compound; space group; case; method; remark; result
MgHf4N5; No. 87; -; PET-OMat-S (machine-learned potential); -; E_form -1.7 eV per atom
ZrCo3Ni3Si6; Cmm2; -; DFT (PBEsol); -; "density of states within about 0.4 eV of the Fermi energy 0.671 states/eV per atom; spin polarisation of the electronic states near the Fermi level 1.24 %; largest on-site spin moment 0.111 μB; mixing energy relative to ZrCo6Si6 and ZrNi6Si6 in the P6/mmm structure 8.348 meV atom⁻¹"
ZrPbO4; I41/a; -; sX-LDA; -; calculated VBM–CBM gap 3.0 eV
(10-10) LiYCu2P2 surface; No. 164; 13.6 Å thin film; r2SCAN+rVV10; -; workfunction 4.6 eV
(110) Hf4CuZn surface; No. 123; 8.9 Å thin film; TM; -; workfunction 4.2 eV
K2SnTeO6; R3; neutral K vacancy (site 2 of 2), 40-atom cell; rSCAN; -; "cell spin magnetic moment 1 μB; largest on-site spin moment 0.062 μB"
MgLaPd2Ge2; -; (10-10) film, about 8 Å thick (on the ordered crystal's own axes); PBEsol+DMFT; -; "maximum long-time d-shell magnetic moment in the paramagnetic phase 0.017 μB; largest instantaneous d-shell magnetic moment 0.707 μB; effective mass enhancement 1.006"
CaFeSbO5; No. 15; Cd-on-Fe substitution (CdFe), substituted fraction x = 1/4; r2SCAN meta-GGA; -; "cell spin magnetic moment 6 μB; largest on-site spin moment 3.836 μB"
(11-20) AgCu surface; No. 166; 8.3 Å thin film; vdW-DF-cx; -; specific surface energy 1.6 J/m^2
Hf2Co6B; -; (111) slab, about 9 Å thick, orientation given in the ordered crystal's axes, with iridium in place of the outermost cobalt; vdW-DF-cx; -; "density of states within about 0.2 eV of the Fermi energy 0.888 states/eV per atom; spin polarisation of the electronic states near the Fermi level 11.05 %; largest on-site spin moment 0.186 μB"
Y2NiZn7; No. 115; neutral antisite Ni on the Zn sublattice (NiZn) (site 5 of 5), calculated in a cell of 30 atoms; DFT (PBEsol); -; density of states within about 0.4 eV of the Fermi energy 0.582 states/eV per atom
(110) Y2NiIn surface; No. 123; 9.6 Å thin film; HSE06 hybrid DFT; -; workfunction 3.3 eV
Sn4Sb3Te; Cmmm; Se substituting for Te, 1 in 4; r2SCAN meta-GGA; -; density of states within about 0.4 eV of the Fermi energy 0.448 states/eV per atom
Co2AgSn4; No. 166; -; PET-OMat-S (machine-learned potential); -; "c44 34.07 GPa; polycrystalline Poisson's ratio ν (Hill average) 0.322; polycrystalline P-wave velocity 3.881 km/s; polycrystalline shear wave velocity 1.990 km/s; elastic-constant Debye temperature T_D 243.7 K"
(11-20) KLaS2 surface; No. 166; 6.4 Å thin film; DFT-LDA; doubtful: it includes the strain energy of another functional's geometry; specific surface energy 0.9 J/m^2
A15 Nb3Al; -; Fe-on-Nb substitution (FeNb), substituted fraction x = 1/24; HSE06 hybrid DFT; -; density of states within about 0.4 eV of the Fermi energy 0.852 states/eV per atom
K2SiAs2; No. 72; -; HSE06 hybrid DFT; -; "calculated largest gap near E_F 1.770 eV; calculated HOMO-LUMO gap 1.770 eV"
Ti3TaAl4; No. 12; neutral H at an interstitial site (H_i), calculated in a cell of 32 atoms; r2SCAN meta-GGA; -; maximum host-atom displacement Δr_max 0.065 Å
Ge2Si5C5; No. 156; neutral vacant Ge site (VGe) (3-fold site), 48-atom host supercell, chemical potentials taken from the elemental phases; r2SCAN+SOC; doubtful: it includes the strain energy of another functional's geometry; formation energy 5.6 eV
TaMoS2Te2; -; W-on-Ta substitution (WTa) in a sheet, substituted fraction x = 1/6; TM; doubtful; workfunction 4.8 eV
HfTaB4; No. 191; Sc-on-Hf substitution (ScHf), substituted fraction x = 1/4; BEEF-vdW; -; density of states within about 0.4 eV of the Fermi energy 0.212 states/eV per atom
(001) Ti8ZnSb2 surface; No. 12; 6.4 Å thin film; MACE-MPA-0 (machine-learned potential); -; specific surface energy 1.2 J/m^2
(001) Pd6Cu2Ge surface; No. 12; 15.4 Å thin film; v2-sregTM; -; density of states within about 0.2 eV of the Fermi energy 0.522 states/eV per atom
CsLiCd3O4; No. 8; neutral vacant O site (VO) (site 3 of 4), 27-atom host supercell, chemical potentials taken from the elemental phases; SCAN; doubtful: it includes the strain energy of another functional's geometry; formation energy 3.3 eV